First-principles data

Calculations on a vacancy of Ge in rutile GeO2 (P42/mnm) (charge -3, spin 1/2, about C1 symmetry, nucleus: Ge with 6 O at 1.86 to 1.92 Å, 1.92 Å from the atom with the most spin) with PBEsol on HSE06 geometries yield a C_Q(⁷³Ge) of 9.75 MHz and an atomic spin population (Voronoi partitioning) of -0.006 electrons.

With DD-RSH-CAM, we obtain for antimony incorporated on the selenium sublattice (Sb_{Se}) in 2H-MoSe2 (P63/mmc) (remark: may be too deep; this method missed its lab check) an ε(0/−) − E_v of 0.18 eV and an E_c − ε(0/−) of 1.20 eV.

Calculations on the reaction P-O + HF → P-F + H-O of one molecule with one P-O bond in borophosphosilicate glass with three B and two P to 14 Si (modelled as Si28B6P4O75) (at one 1.57 Å bond picked as typical, with the attacked P bonded to 4 O, and the leaving O to 1 P and 1 Si at an angle of 134° to the bond) with PBE0-D3(BJ) on r2SCAN+rVV10 geometries (remark: not checked against measurements; the glass is a bond-switching model) yield a ΔE(free molecule + empty glass → pre-reaction complex) of -0.52 eV.

Calculations on a Ga atom (bonded to 4 O; 3.96 Å from the defect) at an O vacancy holding one H (charge +1; as H on metal; the missing O was bonded to 1 In, 2 Ga and 1 Zn; nearest metals Ga at 2.0 Å, Ga at 2.2 Å, Zn at 2.2 Å, In at 2.6 Å and Ga at 2.9 Å) in amorphous 2:3:1 indium-gallium-zinc oxide with HSE06 on r2SCAN geometries (remark: such values missed their lab check; a learned potential made the glass; includes a lasting rearrangement of the glass) yield a ⁷¹Ga quadrupole coupling constant (C_Q) of 17.2 MHz.

With transition-state theory on ωB97M-V//r2SCAN+rVV10, we obtain for the reaction Ge2H6(g) → Ge2H5* + H* (dissociative adsorption) at the two atoms of one dimer (bare Ge and bare Ge) on otherwise H-covered Si(001)-2×1 (2.36 nm² cell) (remark: r2SCAN+rVV10 missed its lab check on barriers) a base-10 logarithm of the rate constant (s⁻¹) at 800 °C, with the adsorbed state as the initial state of 9.1 and a base-10 logarithm of the rate constant (s⁻¹) at 1000 °C, with the adsorbed state as the initial state of 9.6.

Calculations on F on O's site next to a vacancy of O in HfZrO4 (Pc) (an ordered alloy, in its lowest form at each charge) with HSE06 hybrid DFT (remark: not checked against measurements) yield a change in charged-state formation energy at E_F = VBM, q = -3, hydrostatic ΔV/V = -1.5% of 143 meV, a change in charged-state formation energy at E_F = VBM, q = -3, hydrostatic ΔV/V = +1.5% of -129 meV, a strain-induced shift in formation energy under -2% in-plane biaxial strain on (001), q = -3, E_F = E_VBM of -39 meV, a strain-induced shift in formation energy under +2% in-plane biaxial strain on (001), q = -3, E_F = E_VBM of -42 meV, a formation energy change ΔE_form at the VBM for defect charge -3 (uniaxial stress ∥ [100], -1% strain) of -115 meV and a formation energy change ΔE_form at the VBM for defect charge -3 (uniaxial stress ∥ [100], +1% strain) of 102 meV.

With PBEsol ΔSCF on r2SCAN+rVV10 geometries, we obtain for an O atom (in a molecule with no bond to the surface; bonded to H and C; donating an H bond to O) of intact adsorbed HCOOH on a-SiO2 with OH coverage of 4.1 nm⁻² (θ = 0.69 nm⁻²) (remark: not checked against measurements; one small patch, and a learned potential made the glass; the surface is metastable, as it has a lower form) a change in oxygen 1s binding energy from that of oxygen bonded to hydrogen and carbon in HCOOH vapor of -0.76 eV.

With r2SCAN on HSE06 geometries, we obtain for a boron–manganese defect pair (B_{Si}–Mn_{i}) in Si-I (charge 0, spin 2, about Cs symmetry, nucleus: Si with 1 B at 2.08 Å and 3 Si at 2.39 Å, 4.32 Å from the atom with the most spin) an atomic spin population (Voronoi partitioning) of 0.009 electrons.

With r2SCAN meta-GGA, we obtain for interstitial F at the Σ9 (221)[1-10] symmetric tilt grain boundary in fluorite CoSi2 (most stable interstitial site, solute coverage of 1 atom per 1.27 nm²) (remark: not checked against measurements) a ΔE for moving the solute from an interstitial site in bulk CoSi2 to the segregation site (negative = downhill) of -1.56 eV.

With ωB97X-D3(BJ), we obtain for the gas-phase ligand-exchange reaction MoOF4 + AlI3 → MoOF3I + AlFI2 a Mo–F interatomic distance for the bond that reacts in the first reactant of 1.84 Å, a Mo–F Mayer bond order in the first reactant (reacting bond) of 0.90, a net charge on the Mo atom in reactant 1 by Hirshfeld partitioning of 1.13 e, a length of the reacting Al–I bond in the second reactant of 2.43 Å, an Al-I Mayer BO (reacting bond, reactant 2) of 1.29 and a Hirshfeld charge on Al in the second reactant of 0.35 e.

Calculations on the δ-Ni2Si(100) slab in which one Si atom 0.6 Å below the Ni-terminated surface is replaced by Ru (lattice parameters b < a < c) with RPBE on rescaled rev-vdW-DF2 geometries (remark: the same calculation in rev-vdW-DF2 missed its lab check on pure metals; reference state: metastable, as a structure with a displaced host atom lies lower) yield an E_segr from a like site at 3.5 Å depth to this site (negative if exothermic) of -0.32 eV.

Calculations on an F atom (bonded to Mo; 4.3 Å above the adsorbate-free surface's top heavy atom; one of 2 alike) of intact adsorbed MoF6 on clean NiSi(010) slab (Miller indices referred to the Pnma cell with b shortest) (θ = 0.89 nm⁻²) with PBEsol ΔSCF on r2SCAN+rVV10 geometries (remark: not checked against measurements; the thin slab distorts; the surface is metastable, as it has a lower form; partly dissociated, with a bond stretched by over 18%; at best metastable, as a reacted form is lower; a charge-transfer final state, so the main line may lie higher) yield a F 1s BE shift (after adding the work function of the surface without adsorbates, reference: F attached to Mo in MoF6 vapor) of -4.26 eV.